According to r²SCAN+rVV10, amorphous In58Ge23Mg13Al6 oxide (remark: a learned potential made the glass) has a ρ of 5.727 g/cm3, a Young's modulus E of 99.3 GPa, an average cation CN of 5.20, a mean bond length of 2.049 Å and a ΔE_f of -1.98 eV/atom.
According to r²SCAN with HSE06's shift, MgO/La2O3-doped HfO2 glass (19.5 mol% MgO and 2.6 mol% La2O3) (remark: a learned potential made the glass) has a calculated Tauc gap of 5.57 eV and an index of refraction at 633 nm of 2.040.
At the r²SCAN+rVV10 level, SiO2-Al2O3-B2O3 glass (28.5 mol% Al2O3 and 4 mol% B2O3, balance SiO2) (remark: a learned potential made the glass) shows a ρ of 2.448 g/cm3, a Young's modulus E of 80.4 GPa, an average cation CN of 4.01, a mean bond length of 1.677 Å and a ΔE_f of -3.00 eV/atom.
According to r²SCAN with HSE06's shift, SiO2-MgO glass (48 mol% MgO, balance SiO2) (remark: a learned potential made the glass) has a calculated Tauc gap of 5.83 eV and an index of refraction at 633 nm of 1.584.
According to r²SCAN+rVV10, P2O5-doped SiO2 glass (13.6 mol% P2O5) (remark: a learned potential made the glass) has a ρ of 2.350 g/cm3, a Young's modulus E of 65.1 GPa, an average cation CN of 4.04, a mean bond length of 1.603 Å and a ΔE_f of -2.78 eV/atom.
At the r²SCAN+D3 level, Se51.1Te21.9As19Ge8 glass (remark: a learned potential made the glass) shows a formation energy E_f of -0.0199 eV/atom.
At the a learned potential level, amorphous Al55Si45 oxynitride with 11% N shows a ρ of 2.659 g/cm3, a total atom concentration of 79.19 atoms/nm³ and an average cation coordination of 4.176.
At the r²SCAN+D3 level, Te43.1Ge15Si15Sb14Se12.9 glass (remark: a learned potential made the glass) shows a calculated electronic gap not counting tail states of 1.23 eV.
At the r²SCAN+rVV10 level, Se41As30Ge29 glass (remark: a learned potential made the glass) shows a ρ of 4.595 g/cm3, a Young's modulus E of 26.2 GPa, an average CN of 2.86, a mean bond length of 2.438 Å and a ΔE_f of -0.0737 eV/atom.
According to r²SCAN with HSE06's shift, Se51Ge32Sb12In5 glass (remark: a learned potential made the glass) has an index of refraction at 1550 nm of 3.477.
At the r²SCAN+rVV10 level, ZrO2-La2O3-BaO glass (23.5 mol% La2O3 and 9.9 mol% BaO, balance ZrO2) (remark: a learned potential made the glass) shows a ρ of 5.723 g/cm3, a Young's modulus E of 97.2 GPa, an average cation CN of 6.59, a mean bond length of 2.337 Å and a ΔE_f of -3.68 eV/atom.
At the DFT (r2SCAN) level, TiO2-ZrO2-Al2O3 glass (36.6 mol% ZrO2 and 4.7 mol% Al2O3, balance TiO2) (remark: a learned potential made the glass) shows an ε_s of 23.8.
According to r²SCAN+rVV10, Li2O/B2O3-doped SiO2 glass (6.6 mol% Li2O and 3.9 mol% B2O3) (remark: a learned potential made the glass) has a ρ of 2.248 g/cm3, a Young's modulus E of 64.4 GPa, an average cation CN of 3.89, a mean bond length of 1.650 Å and a ΔE_f of -2.90 eV/atom.
According to r²SCAN+rVV10, Al2O3-SnO2-In2O3-Ga2O3 glass (26.7 mol% Al2O3, 15.3 mol% In2O3 and 10.7 mol% Ga2O3, balance SnO2) (remark: a learned potential made the glass) has a ρ of 5.365 g/cm3, a Young's modulus E of 126 GPa, an average cation CN of 5.18, a mean bond length of 1.974 Å and a ΔE_f of -2.26 eV/atom.
At the r²SCAN with HSE06's shift level, In2O3-SnO2-ZnO-HfO2 glass (24.9 mol% ZnO, 22.5 mol% HfO2 and 18.3 mol% In2O3, balance SnO2) (remark: a learned potential made the glass) shows an index of refraction at 633 nm of 2.068.
According to r²SCAN+rVV10, amorphous Si85La15 oxynitride with 60% N (remark: a learned potential made the glass) has a ρ of 3.509 g/cm3, a Young's modulus E of 139 GPa, an average cation CN of 4.42, a mean bond length of 1.922 Å and a ΔE_f of -1.87 eV/atom.
At the r²SCAN+rVV10 level, Si0.74Mg0.26O0.78N0.64 glass (remark: a learned potential made the glass) shows a ρ of 2.854 g/cm3, a Young's modulus E of 160 GPa, an average cation CN of 4.21, a mean bond length of 1.808 Å and a ΔE_f of -2.08 eV/atom.
At the r²SCAN with HSE06's shift level, In2O3-MgO-SnO2-WO3 glass (23.3 mol% SnO2, 22.7 mol% In2O3 and 20.9 mol% WO3, balance MgO) (remark: a learned potential made the glass) shows a calculated Tauc gap of 3.55 eV and an index of refraction at 633 nm of 2.012.
According to r²SCAN with HSE06's shift, amorphous Ge38Sb29Se33 (remark: a learned potential made the glass) has an index of refraction at 1550 nm of 4.677.
At the DFT (r2SCAN) level, Mo47N33W20 glass (remark: a learned potential made the glass) shows a ρ of 11.10 g/cm3, an average CN of 9.89, a mean bond length of 2.634 Å and a ΔE_f of -0.0564 eV/atom.
According to r²SCAN+rVV10, In0.4Ga0.33Zn0.27O1.365 glass (remark: a learned potential made the glass) has a ρ of 6.002 g/cm3, a Young's modulus E of 105 GPa, an average cation CN of 4.89, a mean bond length of 2.035 Å and a ΔE_f of -1.80 eV/atom.
According to r²SCAN+rVV10, Si0.87Ca0.13O0.88N0.66 glass (remark: a learned potential made the glass) has a ρ of 2.722 g/cm3, a Young's modulus E of 128 GPa, an average cation CN of 4.25, a mean bond length of 1.826 Å and a ΔE_f of -2.12 eV/atom.
At the r²SCAN with HSE06's shift level, S85Ge10Si5 glass (remark: a learned potential made the glass) shows an index of refraction at 1550 nm of 2.029.
According to r²SCAN with HSE06's shift, Se49As21Ge21Te9 glass (remark: a learned potential made the glass) has an index of refraction at 1550 nm of 2.851.